First-principles data

When tetragonal PdRu5Si4Ta2 (space group I4/mmm) is calculated with DFT (PBEsol), the ΔHf is -0.6 eV atom⁻¹.

We ran PET-OMAD-S (machine-learned potential) on cubic CuGaMgPt (space group F-43m) and found that its ΔHf is -0.5 eV atom⁻¹.

We ran RPA@r²SCAN on trigonal GaSbSr (space group P3m1) and found that its ΔHf is -0.7 eV atom⁻¹.

When tetragonal Ag3GaMg4 (space group P4/mmm) is calculated with SevenNet-l3i5 (machine-learned potential), the ΔHf is -0.2 eV atom⁻¹.

We ran DFT-LDA on Ir2O3 (space group R-3c) and found that its ΔHf is -0.7 eV atom⁻¹.

When trigonal Ag2O2Sr (space group P-3m1) is calculated with RPA@r²SCAN, the ΔHf is -1.2 eV atom⁻¹.

When orthorhombic HfNiRuZn (space group Pmmm) is calculated with HSE06 hybrid DFT (remark: doubtful: it includes the strain energy of another functional's geometry), the ΔHf is -0.5 eV atom⁻¹.

When tetragonal As4GeSnZn2 (space group I-4) is calculated with r2SCAN meta-GGA, the ΔHf is -0.2 eV atom⁻¹.

We ran r²SCAN+SOC on tetragonal ordered GaP0.2As0.8 (space group I-4) and found that its ΔHf is -0.5 eV atom⁻¹.

When rhombohedral AsGaIn3P3 (space group R3m) is calculated with DFT (PBEsol), the ΔHf is -0.2 eV atom⁻¹.

When tetragonal NTaW (space group P4/nmm) is calculated with DFT (PBEsol), the ΔHf is -0.8 eV atom⁻¹.

When Na2ScInBr6 (space group R3) is calculated with r2SCAN meta-GGA, the ΔHf is -1.7 eV atom⁻¹.